{"compound": "zinc germanium nitride", "space_group": "P3m1", "system": "O dopant on a N site (next to 1 Ge and 3 Zn), substitution level 1/18", "method": "SevenNet-l3i5+D3(BJ) (machine-learned potential)", "ΔE_sub [eV]": -2.95}
{"compound": "Ti5Al2C3 MAX phase", "system": "Mg dopant on a Ti site (site 1 of 3), substitution level 1/20", "method": "PET-OMat-S (machine-learned potential)", "ΔE_sub [eV]": 3.64}